First-principles data

tetragonal lead titanate, antimony-on-titanium substitution (Sb_Ti) by r²SCAN -> distance between Sb and its nearest neighbor O in the +1 charge state 1.91 Å, Sb off-site displacement, q = +1 0.24 Å, distance between Sb and its nearest neighbor O in the -1 charge state 2.06 Å, Sb off-site displacement, q = -1 0.11 Å